DFT results

| crystal | symmetry | theory | result |
|---|---|---|---|
| cubic BaSr₃Cu | Pm-3m | r2SCAN | mean net atomic charge of Ba from Bader analysis 0.37 e; mean net atomic charge of Sr from Bader analysis 0.66 e; mean net atomic charge of Cu from Bader analysis -2.35 e |
| rhombohedral CaZrSb₂ | R3m | r²SCAN+rVV10 | mean net atomic charge of Ca from Bader analysis 1.39 e; mean net atomic charge of Zr from Bader analysis 1.58 e; mean net atomic charge of Sb from Bader analysis -1.49 e |